Computed values

the reaction CHCHCHCHCCH* + O* → CHCCHCHCCH* + OH* on the Mo(111) surface was studied in harmonic transition-state theory on r2SCAN+rVV10//rev-vdW-DF2 (remark: the same calculation in rev-vdW-DF2 missed its lab check on barriers), where its log10 of the forward rate constant in s⁻¹ (200 °C, per site at unit coverages) equals 0.1, its log10 of the forward rate constant in s⁻¹ (300 °C, per site at unit coverages) equals 2.3, its log10 of the forward rate constant in s⁻¹ (400 °C, per site at unit coverages) equals 3.9 and its log10 of the backward rate constant in s⁻¹ (300 °C, per site at unit coverages) equals -2.6.
A Cl atom (in Cl3Si; bonded to Si; one of 3 alike) of the adsorbed product of the step N-H* + SiCl4 → N-SiCl3* + HCl on (0001) surface of β-Si$_{3}$N$_{4}$ with NH$_{2}$ and NH coverages of 6.0 and 6.0 nm⁻² (coverage = 0.67/nm2) was studied in r2SCAN ΔSCF on r2SCAN+rVV10 geometries (remark: not checked against measurements; the product may have lower forms), where its core-level Cl 2p3/2 binding-energy shift (relative to Cl bonded to Si in gaseous SiCl4) equals -2.15 eV, its initial-state part of the Cl 2p3/2 shift (relative to Cl bonded to Si in gaseous SiCl4) equals -1.18 eV and its final-state (screening) part of the Cl 2p3/2 shift (relative to Cl bonded to Si in gaseous SiCl4) equals -0.97 eV.
Within HSE06, Fe at an interstitial site in ZrO$_{2}$ (P4$_{2}$/nmc) (remark: a lower state may be missing; less sure for a partly filled d or f shell; the host's gap may be too narrow; this method missed its lab check) is found to have a transition level above valence band (+1/0) of 5.25 eV and a transition level below conduction band (+1/0) of 0.49 eV.
Within r2SCAN+rVV10 with HSE06 band edges, Re incorporated on the B sublattice in h-BN (P6$_{3}$/mmc) (each chemical potential set to the energy per atom of the pure element) (remark: not converged with the cell's size; not checked against measurements) is found to have a formation energy with Fermi level in mid gap of 8.29 eV and a most stable charge with Fermi level in mid gap of 0.00 e.
Within RPBE//r2SCAN+rVV10, the reaction AsH3(g) → AsH2* + H* (dissociative adsorption) at the two atoms of one dimer (bare Si and bare Si) on clean Si(001)-2×1, with one Ge atom just under the site (2.36 nm² cell) (remark: r2SCAN+rVV10 missed its lab check on barriers) is found to have an activation barrier (from the adsorbed state) of 0.54 eV, a transition-state energy (relative to the separated reactants) of 0.09 eV and a reverse barrier of 1.97 eV.
Within RPBE//rev-vdW-DF2, the reaction Ir(cyclo[C(CHCH3)CHCHCHCH])* → Ir* + cyclo[C(CHCH3)CHCHCHCH]* on Ir(211) (remark: this method puts whole depositions too far uphill) is found to have a reaction energy (each species adsorbed separately) of 0.52 eV.
Within RPBE on r2SCAN geometries, Mn incorporated on the Si sublattice in NiSi (Pnma) (remark: not checked against measurements) is found to have a solution energy (against bulk Mn and bulk Si) of 1.06 eV.
a free-standing (111) film of 5 cation layers cut from polar orthorhombic (Pca21) HfO2 (polar axis c, with 3 NH3 taken up on each face per 45 Å² cell) was studied in one-shot HSE06 on r2SCAN+rVV10 orbitals and geometries (remark: not checked against measurements; sensitive to the arrangement of H; the k-mesh can miss a band edge), where its ionisation energy (polarization's positive face) equals 3.55 eV and its ionisation energy (polarization's negative face) equals 5.14 eV.
Within dielectric-dependent range-separated hybrid r2SCAN, 4% biaxially tensile-strained free-standing ML 2H-WS$_{2}$ containing one Nb_W defect (remark: a charge is only barely stable) is found to have a most stable charge with Fermi level in mid gap of -1 e, a highest stable charge of 1 e and a lowest stable charge of -1 e.
the gas-phase reaction [BH2F]2 → 2 BH2F was studied in PBE0-D3(BJ) (remark: not checked against measurements), where its dissociation enthalpy at 298 K equals 84.3 kJ/mol and its reaction entropy at 298 K and 1 bar equals 165 J/(mol K).
Within rev-vdW-DF2 on r2SCAN+rVV10 geometries, one H2O molecule in non-crystalline Al$_{2}$SiO$_{5}$ (guest in the most stable position of one cell, its centre 2.22 Å from the nearest atom of the empty glass, nearest guest–host pair H–O at 1.71 Å) (remark: not checked against measurements; a learned potential made the glass; for the intact gas, which may also react with the glass) is found to have a solution energy (from the free gas, negative if bound) of -1.10 eV.
Within scalar-relativistic Hartree-Fock, the sodium–strontium neutral-atom pair in isolation (lowest-lying state found, measured from the free-atom dissociation limit) (remark: not checked against measurements) is found to have an interaction energy (1.1 Å apart) of 61.17 eV, an interaction energy (1.2 Å apart) of 43.99 eV, an interaction energy (1.3 Å apart) of 31.69 eV, an interaction energy (1.4 Å apart) of 22.91 eV, an interaction energy (1.5 Å apart) of 16.71 eV and an interaction energy (1.6 Å apart) of 12.36 eV.
Within rev-vdW-DF2, CH$_{3}$C(C)C(CC)CHCHCC(ads) → CH$_{3}$C(C)C(C)CHCHCC(ads) + C(ads) on Ru(0001) is found to have a C-C distance in the transition state (breaking bond) of 1.97 Å, a magnitude of the transition state's imaginary frequency (rigid slab) of 378 cm-1, a net Bader charge on the adsorbate in the transition state of -1.70 e and a zero-point correction to the forward barrier of 0.00 eV.
Within LAK on r2SCAN geometries, an In atom (bonded to 4 O; to 6 O without the defect; 2.63 Å from the defect) at an O vacancy (charge 0; the missing O was bonded to 1 In and 2 Ga; nearest metals Ga at 1.4 Å, Ga at 1.6 Å, In at 2.6 Å, In at 3.8 Å and In at 3.9 Å) in a-In-Ga-O (cation ratio In:Ga = 1:1) (remark: such values missed their lab check, which had only other elements; a learned potential made the glass) is found to have a quadrupole coupling C_Q of ¹¹⁵In of -425 MHz.
Within r2SCAN, an O atom (bonded to 3 Ga; 3.42 Å from the defect) at an O vacancy holding two H (charge +2; as one H on metal and a hydroxyl; the missing O was bonded to 2 Ga and 2 Zn; nearest metals Ga at 1.8 Å, Zn at 2.2 Å, Ga at 2.3 Å, Zn at 2.5 Å and Ga at 3.2 Å) in amorphous Ga-Zn oxide (Ga:Zn = 5:1) (remark: not checked against measurements; a learned potential made the glass; without the cell's charged background, about 0.2 eV higher per unit of positive charge; with the core hole its sign may differ) is found to have an initial-state O 1s binding-energy shift (relative to its element's mean in the defect-free film) of 0.08 eV and an initial-state O 1s binding-energy shift (relative to the same atom without the defect) of 0.55 eV.
Within HSE06 on r2SCAN geometries, a Ga atom (bonded to 4 O; to 5 O without the defect; 2.43 Å from the defect) at an O vacancy (charge 0; the missing O was bonded to 3 In and 1 Ga; nearest metals In at 1.8 Å, In at 2.0 Å, In at 2.2 Å, Ga at 2.4 Å and Ga at 3.3 Å) in amorphous InGaZnO$_{4}$ (a-InGaZnO$_{4}$) (remark: such values missed their lab check; a learned potential made the glass) is found to have a quadrupole coupling C_Q of ⁷¹Ga of 26.7 MHz.